ordered Mg0.75Hg0.25Te in P-43m, Hg-site Li, in the growth regime where the defect forms most readily
functional: r2SCAN+rVV10 with HSE06 band edges
remark: further charges may be stable
formation energy with the Fermi level at midgap: 0.41 eV